- Cu₂ZnTiS₄ [I4̄2m]: PET-MAD-S 1.6 (machine-learned potential) elastic stiffness constant C44 28.14 GPa, Poisson's ratio νH in the Hill approximation 0.382, vL (polycrystal) 5.221 km/s, speed of sound (shear waves, polycrystal) 2.284 km/s, θD^el 288.6 K
- Ca₂LaNbO₆ [C2/m]: r2SCAN mean atomic volume 14.3 Å3/atom